Computed values

(Na, Y)-codoped w-ZnO with Na on 16.7% and Y on 16.7% of cation sites, fully relaxed, single Zn32Na8Y8O48 SQS, single domain | DFT-LDA (remark: not checked against measurements; functionals disagree widely) | piezoelectric constant e33 1.61 C/m²
Ca/Nb co-substituted Pca2₁ HfO2 (Ca on 6.25% of cation sites, Nb on 12.5% of cation sites), fully relaxed (zero stress), one Hf26Nb4Ca2O64 SQS realization, single ferroelectric domain, Voigt axes 1 ∥ long lattice vector and 3 ∥ P counted from fluorite | GGA-PBEsol (remark: not checked against measurements; linear only in small strains) | piezoelectric constant e33 -1.20 C/m² | piezoelectric constant e31 -1.70 C/m² | piezoelectric constant e32 -1.45 C/m² | piezoelectric constant e15 -0.15 C/m² | piezoelectric constant e24 1.06 C/m²
La/V co-substituted Pca2₁ Hf0.5Zr0.5O2 (La on 9.38% of cation sites, V on 9.38% of cation sites), fully relaxed (zero stress), one Hf13Zr13La3V3O64 SQS realization, single ferroelectric domain, Voigt axes 1 ∥ long lattice vector and 3 ∥ P counted from fluorite | r2SCAN+rVV10 (remark: not checked against measurements; the polar phase is strongly distorted; functionals disagree widely) | piezoelectric constant e33 -2.05 C/m²
polar orthorhombic (Pca21) HfO2 with Sc on 3.12% of the cation sites and V on 3.12% of the cation sites, stress-free, one quasi-random Hf30ScVO64 cell, single domain, axis 1 the long one and 3 along the polarization as counted from fluorite | GGA-PBEsol (remark: not checked against measurements) | piezoelectric constant e33 -1.48 C/m² | piezoelectric constant e31 -2.36 C/m² | piezoelectric constant e32 -1.76 C/m² | piezoelectric constant e15 -0.35 C/m² | piezoelectric constant e24 0.64 C/m²
polar orthorhombic (Pca21) HfO2 with Al on 3.12% of the cation sites, Sc on 3.12% of the cation sites and compensating vacancies on 1.56% of the O sites, stress-free, one quasi-random Hf30AlScO63 cell, single domain, axis 1 the long one and 3 along the polarization as counted from fluorite | GGA-PBEsol (remark: not checked against measurements) | piezoelectric constant e33 -1.45 C/m² | piezoelectric constant e31 -1.31 C/m² | piezoelectric constant e32 -1.26 C/m² | piezoelectric constant e15 -0.14 C/m² | piezoelectric constant e24 0.63 C/m²
polar Pca2₁ ZrO2 containing Nd on 6.25% of cation sites together with compensating O-site vacancies on 1.56% of O sites, (001) film with ε_xx = ε_yy = -2% in the film plane, one quasirandom Zr30Nd2O63 supercell, monodomain, index 1 for the long axis, index 3 for the polarization direction relative to fluorite | DFT-LDA (remark: not checked against measurements) | piezoelectric constant e33 -1.52 C/m² | piezoelectric constant e31 -0.31 C/m² | piezoelectric constant e32 -2.02 C/m² | piezoelectric constant e15 0.04 C/m² | piezoelectric constant e24 0.94 C/m²
(In, La)-codoped w-AlN with In on 16.7% and La on 16.7% of cation sites, fully relaxed, single Al32In8La8N48 SQS, single domain | GGA-PBEsol (remark: not checked against measurements) | piezoelectric constant e33 1.30 C/m² | piezoelectric constant e31 -0.61 C/m² | piezoelectric constant e15 -0.53 C/m² | piezoelectric constant e31,f of a clamped film -1.09 C/m²
(Sr, Sn)-codoped w-GaN with Sr on 8.33% and Sn on 8.33% of cation sites, fully relaxed, single Ga40Sr4Sn4N48 SQS, single domain | GGA-PBEsol (remark: not checked against measurements) | piezoelectric constant e33 0.76 C/m² | piezoelectric constant e31 -0.41 C/m² | piezoelectric constant e15 -0.34 C/m² | piezoelectric constant e31,f of a clamped film -0.65 C/m²